{"compound": "polar o-Hf0.5Zr0.5O2 with 6.25% of the cations replaced by La and 1.56% of the O sites left vacant as compensation", "system": "on a (001) polar-phase template at +1% epitaxial strain, in its own energetically favored orientation, one Hf15Zr15La2O63 quasirandom configuration", "method": "r²SCAN+rVV10", "cell volume normalized per cation site [Å3]": 34.42, "half the trace of the in-plane stress tensor (tensile positive) [GPa]": 2.1}
{"compound": "reaction Ni(tmeda)Cl2* + SiCl3* → Ni(tmeda)Cl* + SiCl4* on Ni-terminated δ-Ni2Si(100) (axes b < a < c)", "system": "tmeda: tetramethylethylenediamine", "method": "harmonic transition-state theory on rev-vdW-DF2", "remark": "this method missed its lab check on barriers; only an estimate, as no saddle converged; further bonds break past the saddle", "log10 k_fwd (s⁻¹ per site, unit coverages) at 200 °C": 4.7, "log10 k_fwd (s⁻¹ per site, unit coverages) at 300 °C": 6.2, "log10 k_fwd (s⁻¹ per site, unit coverages) at 400 °C": 7.2, "log10 of the reverse rate coefficient in s⁻¹ per surface site at 300 °C, for unit coverages of the reacting species": 3.8}
{"compound": "PtAl", "space_group": "P2_13", "system": "unsupported nanowire of diameter 1.2 nm with its axis along [100], made, 38 atoms/cell, cell formula Al19Pt19, 300 K, I ∥ wire axis", "method": "PBEsol + non-self-consistent spin-orbit coupling on rescaled r²SCAN geometries", "remark": "not checked against measurements", "ballistic conductance Gb [G₀]": 3.21, "ballistic electrical conductance divided by cross-section area [×10¹⁵ S/m²]": 0.221, "conductance per unit cross section relative to bulk in the ballistic limit": 1.12, "conductivity relative to bulk at the same constant relaxation time": 0.488}
{"compound": "CHCHCHCHCH adsorbed on Al-terminated θ-CuAl2(001)", "method": "r²SCAN+rVV10//rev-vdW-DF2", "remark": "the same calculation in rev-vdW-DF2 missed its lab check", "ΔE_form (ref. CH4(g) and H2(g)) [eV]": 5.61}
{"compound": "amorphous In-Ga-Zn oxide (In:Ga:Zn = 2:1:2)", "system": "O atom (bonded to 3 In and 1 Ga; 3.97 Å from the defect) at interstitial H (charge +1; as a hydroxyl; nearest metals Ga at 2.4 Å, In at 2.4 Å, In at 2.7 Å, Zn at 2.8 Å and Zn at 3.0 Å)", "method": "HSE06 on r²SCAN geometries", "remark": "such values missed their lab check; a learned potential made the glass", "¹⁷O C_Q [MHz]": -1.30}
{"compound": "clean In0.5Ga0.5As(110) surface", "system": "reaction PH3(g) → PH2* + H* (dissociative adsorption; PH2 goes to the Ga atom and H to the As atom) at two bonded surface atoms (bare Ga and bare As), 1.46 nm² surface cell", "method": "r²SCAN+rVV10", "remark": "one random arrangement of the alloy", "R(P-Ga) in the transition-state geometry, new bond [angstrom]": 2.37, "R(H-As) in the transition-state geometry, new bond [angstrom]": 1.73, "TS bond length of the P–H bond that is cleaved [angstrom]": 1.84, "lower bound on ν‡ (imaginary mode, absolute value) [cm-1]": 850}
{"compound": "the (112) surface of tetragonal (P42/nmc) Hf0.5Zr0.5O2", "system": "indexed on the primitive cell, with water at a chemical potential of -1.0 eV from a free molecule's energy at 0 K, lowest termination found", "method": "r²SCAN+rVV10", "remark": "not checked against measurements", "water coverage [H2O per nm²]": 8.2}
{"compound": "a-Al2O3 (7.2 OH/nm²)", "system": "MoF6 adsorbed on a full inhibitor layer of ethanol (bound by EtOH + OH* → C2H5O* + H2O; 5.4 per nm²), less one molecule per cell,, 1.11 nm² supercell", "method": "HSE06-D3(BJ)//r²SCAN+rVV10", "remark": "not checked against measurements; one patch of a glass that a learned potential made; the slab has a lower form", "adsorption energy of the intact molecule, negative when bound [eV]": -0.60}
{"compound": "bare Co(0001)", "system": "O atom (bonded to O, and to Co of the surface) of intact adsorbed O2, coverage 1.19 per nm²", "method": "r²SCAN ΔSCF on r²SCAN+rVV10 geometries", "remark": "at best metastable, as a reacted form is lower", "O 1s core-electron binding energy (CEBE) from EF on a scale anchored to one measured line [eV]": 529.94}
{"compound": "clean CoSi2(111) surface with Si–Co–Si trilayer termination", "system": "O atom (bonded to 2 O) of intact adsorbed O3, areal coverage of 0.91 per square nanometer", "method": "PBEsol ΔSCF on r²SCAN+rVV10 geometries", "remark": "not checked against measurements; at best metastable, as a reacted form is lower", "core-level O 1s binding-energy shift (relative to O bonded to 2 O in gaseous O3, after adding the adsorbate-free surface's work function) [eV]": -9.97}
{"compound": "clean (110) surface of tungsten", "system": "inhibitor layer of trimethoxy(propyl)silane (bound by Si(nPr)(OMe)3 → SiC5H13O2* + CH2O* + ½ H2), 1.48 nm² supercell", "method": "r²SCAN+rVV10", "remark": "this method missed its lab check on layers' densities and losses; its electronic state is in doubt", "ΔE_rxn per added molecule, 2 → 2.7 nm⁻² [eV]": 1.09}
{"compound": "Ca-doped wurtzite ZnO with Ca on 25% of cation sites", "system": "film orientation (0001), 0% biaxial strain, Zn36Ca12O48 simulation cell, one quasi-random structure", "method": "DFT-LDA", "remark": "the same calculation in r2SCAN+rVV10 missed its lab check", "ε∞,⊥": 4.32, "εzz^∞ (z ∥ c)": 4.36}
{"compound": "amorphous Ga-Zn-O with Ga:Zn = 1:5", "system": "Zn atom (neighbours O at 1.90, 1.92 and 1.98 Å; H at 1.72 Å; nearest metal Ga at 2.85 Å; 1.72 Å from the defect) at interstitial H (charge 0; as H on metal; nearest metals Zn at 1.6 Å, Zn at 1.7 Å, Zn at 2.6 Å, Zn at 2.7 Å and Ga at 3.3 Å)", "method": "HSE06 on r²SCAN geometries", "remark": "a learned potential made the glass; the structure isn't a minimum in HSE06; this form is never the stable one in HSE06", "site-projected s spin magnetisation (PAW sphere) [electrons]": -0.011, "np↑ − np↓ within the atomic PAW sphere [electrons]": 0.006, "d contribution to the atomic spin moment inside the PAW sphere [electrons]": 0.048}
{"compound": "Au", "space_group": "Fm-3m", "system": "hop of a single Mg impurity into an adjacent Au vacancy, jump distance 2.92 Å, fractional displacement (0, 0.5, 0.5)", "method": "GGA-PBEsol", "remark": "not checked against measurements", "migration barrier [eV]": 0.49}
{"compound": "amorphous phase of In-Ga-Zn-O with 10:1:1 cation stoichiometry", "system": "O atom (bonded to 3 In; 3.10 Å from the defect) at interstitial H (charge +1; as a hydroxyl; nearest metals In at 2.5 Å, In at 2.6 Å, Zn at 2.8 Å, In at 3.1 Å and Ga at 3.3 Å)", "method": "r²SCAN", "remark": "not checked against measurements; a learned potential made the glass; without the cell's charged background, about 0.2 eV higher per unit of positive charge; with the core hole its sign may differ", "initial-state oxygen 1s core-electron binding energy minus its mean value in the film without defects [eV]": -0.20, "change in the atom's initial-state O 1s binding energy on introducing the defect [eV]": 0.04}
{"compound": "amorphous Ga-Zn-O with Ga:Zn = 5:1", "system": "Ga atom (neighbours O at 1.82, 1.84, 1.85 and 1.85 Å; nearest metal Ga at 3.09 Å; 3.67 Å from the defect) at an O vacancy holding one H (charge 0; as H on metal; the missing O was bonded to 3 Ga; nearest metals Ga at 1.6 Å, Ga at 1.8 Å, Ga at 2.3 Å, Ga at 3.4 Å and Ga at 3.5 Å)", "method": "r²SCAN", "remark": "a learned potential made the glass; this form is never the stable one in HSE06", "site-projected s spin magnetisation (PAW sphere) [electrons]": 0.003, "np↑ − np↓ within the atomic PAW sphere [electrons]": 0.003, "d contribution to the atomic spin moment inside the PAW sphere [electrons]": 0.001}
{"compound": "the gas-phase dissociative electron attachment e⁻ + Ni(CO)(N2) → Ni(CO)⁻ + N2", "method": "B2GP-PLYP-D3(BJ)//ωB97X-D3(BJ)", "remark": "not checked against measurements", "0 K thermochemical threshold energy [eV]": 0.60}
{"compound": "the gas-phase reaction Mo(OEt)4 → MoH(OEt)3 + MeCHO", "method": "PBE0-D3(BJ)", "remark": "not checked against measurements", "heat of reaction at 298 K (ΔH, negative if exothermic) [kJ/mol]": 125.9, "reaction entropy ΔSr (298 K, 1 bar) [J/(mol K)]": 191}
{"compound": "YF3(010) surface", "system": "reaction Y(Me2amd)2* + F* → Y vacancy + YF(Me2amd)2(g) (Me2amd = N,N'-dimethylacetamidinate) at a top Y atom (originally bonded to 8 F), 1.66 nm² surface cell", "method": "ωB97M-V//r²SCAN+rVV10", "remark": "not checked against measurements; a state may be metastable", "E_des of the etch product [eV]": 5.71}
{"compound": "a-InGaZnO4 (low density, 4.75 g/cc)", "system": "Ga atom (bonded to 4 O; 3.42 Å from the defect) at an O vacancy (charge +2; the missing O was bonded to 1 In, 1 Ga and 1 Zn; nearest metals Ga at 2.1 Å, In at 2.5 Å, Zn at 2.5 Å, In at 3.3 Å and Ga at 3.4 Å)", "method": "LAK on r²SCAN geometries", "remark": "such values missed their lab check; a learned potential made the glass", "⁷¹Ga quadrupole coupling constant (C_Q) [MHz]": -12.0}
{"compound": "cubic Y2O3", "system": "hydrogen-aluminum pair (H_i–Al_Y), charge +1, C1 symmetry, atom: the defect's Al, with 4 O and 1 H as neighbours", "method": "r²SCAN", "remark": "the structure may be metastable in r2SCAN", "single-atom spring constant k_max along the stiffest direction with all other atoms clamped [eV/Å²]": 21.8, "on-site force constant along the intermediate principal axis (all other atoms fixed) [eV/Å²]": 21.1, "smallest eigenvalue of the on-site force-constant matrix with all other atoms held fixed [eV/Å²]": 17.2}
{"compound": "non-crystalline HfO2", "system": "reaction Hf-O + H2O → Hf-OH + H-O of one molecule with one Hf-O bond, at one representative 2.21 Å Hf–O bond, attacked Hf coordinated by 6 O, leaving O by 4 Hf at 92°, 97° and 121° to that bond", "method": "PBE0-D3(BJ) on r²SCAN+rVV10 geometries", "remark": "a learned potential made the glass", "computed gamma-point energy gap of the simulation cell before exposure to the molecule [eV]": 6.11, "computed Γ-point band gap of the supercell in the pre-reaction complex [eV]": 6.15, "computed Eg(Γ) at the transition state [eV]": 6.17, "computed supercell band gap at Γ in the product state [eV]": 6.20}
{"compound": "TiO2 (structure type: anatase)", "system": "(100) film at +3% biaxial strain, space group Imma, the ideal anatase cell's axes", "method": "GGA-PBEsol", "remark": "the same calculation in r2SCAN+rVV10 missed its lab check; r2SCAN+rVV10 missed a lab check of how strain shifts anatase's soft mode", "soft-mode frequency ωs in the a direction [cm-1]": 276, "soft phonon frequency for polarization along b [cm-1]": 140, "soft phonon frequency for polarization along c [cm-1]": 307, "a-axis soft-mode contribution normalized to the a-axis ionic dielectric constant": 0.69, "Δε_soft/ε_ion along b": 0.97, "proportion of the ionic dielectric response along c arising from the soft phonon": 0.98}
{"compound": "the gas-phase reaction CH3CH(OH)CH2NCH2 → CH3CH(CH2)OH + CH2N", "method": "a collision-limit estimate on r²SCAN-D4//PBE0-D3(BJ) with Lindemann falloff", "remark": "not checked against measurements", "log10 of the upper limit to the rate constant in s⁻¹ at 300 °C in 100 Pa of N2": -5.9}